DFT results

Compound; Space group; Case; Functional; Remark; Result; measured
perovskite strontium stannate (001) surface; Pnma; 8.6 Å thick film; HSE12s; -; electron affinity χ 4.07 eV; -
Cu5 Pt2 (001) surface; C2/c; 17.0 Å thick film; HSE03; doubtful: it includes the strain energy of another functional's geometry; specific surface energy 1.80 J/m²; -
SrFe2ZrO6; Pmn21; (110) surface, 8.8 Å film; CHGNet 0.3.0 (machine-learned potential); not the ground state; specific surface energy 1.04 J/m²; -
Ag1 Cu9 (010) surface; C2/m; 7.2 Å thick film; HISS; -; electron work function 4.27 eV; -
Co1 Pt5; -; (110)-oriented slab, thickness ≈ 8 Å, indexed as {100} in the underlying cubic cell, Ir substituted for the outermost Co; LDA; -; "electronic DOS in a window of about ±0.2 eV centered on the Fermi energy 1.482 states/eV per atom; spin polarization near EF -2.38 %; maximum site-projected spin moment 1.843 μ_B"; -
Mo5 W4 Zr1 (110) surface; P4/mmm; 8.9 Å thick film; HSE06; doubtful: it includes the strain energy of another functional's geometry; specific surface energy 3.17 J/m²; -
ordered Au4Cu3In0.5Ga0.5; Cmmm; -; WC; doubtful: it includes the strain energy of another functional's geometry; enthalpy of formation -0.08 eV/atom; -
In2 Nb1 Rh4 V3; Amm2; -; r²SCAN; -; mean Nb–neighbor distance (8 nearest neighbors) 2.646 Å; -
Ca1 Mg8 Rh4; I4/mmm; Pd dopant on a Rh site, 25% Pd substitution; MS2; doubtful: the average over energy may be far from the value at the Fermi level itself, and can even change the other way; electronic DOS in a window of about ±0.4 eV centered on the Fermi energy 0.441 states/eV per atom; -
Ba2 O6 Sc1 Zr1; Fm-3m; Ti dopant on a Zr site, sublattice concentration 1/4; MS0; -; "total magnetization of the cell 0.000 μ_B; maximum site-projected spin moment 0.000 μ_B"; -
Mo1 Nb1 W2; Immm; -; SCAN+rVV10; -; electronic DOS in a window of about ±0.4 eV centered on the Fermi energy 0.433 states/eV per atom; -
gadolinium pyrogermanate; P1; neutral vacancy on the Gd sublattice (site 1 of 4), 44-atom supercell, referenced to the pure elements; r²SCAN; doubtful: it includes the strain energy of another functional's geometry; energy of formation 14.64 eV; -
lead selenide; P6_3/mmc; -; r²SCAN; doubtful: the gap is so narrow that the bands may be crossed or inverted; calculated band gap 0.12 eV; PbSe (phase not stated): band gap = 0.27 eV (bulk)
LaZr2Ga2; I4/mmm; (100) surface, 8.5 Å film; r²SCAN; -; electronic DOS in a window of about ±0.2 eV centered on the Fermi energy 1.337 states/eV per atom; -
ordered Hg0.2Zn0.8S0.4Te0.6; R3m; neutral vacancy on the S sublattice (site 1 of 2), 40-atom supercell, referenced to the pure elements; rMS-RPBEl; doubtful: it includes the strain energy of another functional's geometry; energy of formation 3.29 eV; -
ordered Ta0.875Nb0.125 (100) surface; I4/mmm; 11.6 Å thick film; PBEsol; -; specific surface energy 2.58 J/m²; -